Simulation summary

When Cs3MgH5 (No. 140) is calculated with r2SCAN, the Fröhlich binding energy for holes is 217 meV and the large-polaron binding energy for electrons is 230 meV.
We ran r²SCAN + spin-orbit coupling on n-type carriers in ScCuSi (No. 189) (remark: The undoped crystal's own electrons and holes change the coefficient by 10 μV/K or more up to 10²¹ per cm³ at 300 K, up to 10²¹ at 600 K and up to 10²¹ at 900 K, and the second set's often at heavier doping and lower temperature too. Those values hang on the overlap, and on giving electrons and holes the same relaxation time. r2SCAN can close a real gap. HSE06 gives these bands no gap) and found that its Seebeck coefficient at 300 K and a carrier concentration of 1e+18 cm⁻³ is -8 uV/K, its Seebeck coefficient at 300 K and a carrier concentration of 1e+19 cm⁻³ is -8 uV/K, its Seebeck coefficient at 300 K and a carrier concentration of 1e+20 cm⁻³ is -8 uV/K and its Seebeck coefficient at 300 K and a carrier concentration of 1e+21 cm⁻³ is -3 uV/K.
When Sc5GeTe4 (No. 87) is calculated with r2SCAN, the wavenumber shift per unit pressure of the highest-lying mode is 3.5 cm-1/GPa, the Grueneisen coefficient of the highest-lying vibrational mode is 0.88, the smallest Gruneisen parameter of phonon modes at 50 cm-1 and above is -0.4 and the bulk modulus B is 65 GPa.
We ran r²SCAN + spin-orbit coupling on p-type conduction in Ca2AsI (No. 166) and found that its Seebeck coefficient at 300 K and a carrier concentration of 1e+18 cm⁻³ is 488 uV/K, its Seebeck coefficient at 300 K and a carrier concentration of 1e+19 cm⁻³ is 296 uV/K, its Seebeck coefficient at 300 K and a carrier concentration of 1e+20 cm⁻³ is 143 uV/K and its Seebeck coefficient at 300 K and a carrier concentration of 1e+21 cm⁻³ is 82 uV/K.
We ran r²SCAN + spin-orbit coupling on AgTaTeO6 (No. 163) (remark: The undoped crystal's own electrons and holes change the coefficient by 10 μV/K or more up to 10¹⁹ per cm³ at 900 K, and the second set's often at heavier doping and lower temperature too. Those values, of which some even have their sign reversed, hang on the gap, and on giving electrons and holes the same relaxation time. r2SCAN usually makes a gap too narrow. HSE06 gives these bands a gap of 2.26 eV) and found that its undoped thermopower S at 600 K with relaxation time inversely proportional to the DOS is -914 uV/K and its undoped thermopower S at 900 K with relaxation time inversely proportional to the DOS is -635 uV/K.
When Y2SiCl2 (P-3m1) (at 300 K) is calculated with r²SCAN+rVV10, the median free path of the heat carriers is 34 nm, the median group speed of heat-conducting phonon modes is 2.5 km/s and the median heat-carrier lifetime is 14 ps.
We ran r2SCAN on SrGaSbO5 (C2/c) and found that its average on-site force constant of Sr is 132 N/m, its average on-site force constant of Ga is 360 N/m, its average on-site force constant of Sb is 595 N/m and its average on-site force constant of O is 235 N/m.
When Sr6ScAl(BO3)6 (R-3) is calculated with r2SCAN, the atomic volume is 12 Å³ per atom.
When n-type carriers in Al2TeS2 (No. 109) is calculated with HSE06 + spin-orbit coupling, the maximum PF/τ at 300 K is 20 ×10¹⁰ W/(m K² s), the maximum PF/τ at 600 K is 42 ×10¹⁰ W/(m K² s) and the maximum PF/τ at 900 K is 54 ×10¹⁰ W/(m K² s).
We ran HSE06 + spin-orbit coupling on CdIn4As4S (R3m) and found that its intrinsic charge-carrier density (ni, 300 K) is 7.5e+14 cm^-3, its intrinsic charge-carrier density (ni, 600 K) is 1e+17 cm^-3 and its intrinsic charge-carrier density (ni, 900 K) is 7.4e+17 cm^-3.
When Cu2ZnO4 (No. 227) is calculated with r2SCAN (remark: may be too low, without LO-TO splitting), the phonon cutoff frequency is 654 cm^-1.
We ran r2SCAN on dizinc stannate (No. 65) (calculated at 600 K) and found that its lattice thermal conductivity along the a axis within a single 100 nm grain is 4.3 W/(m K), its single-grain lattice thermal conductivity κl (b axis, 100 nm grain) is 3.2 W/(m K) and its grain-interior phonon thermal conductivity parallel to c at 100 nm grain size is 5.9 W/(m K).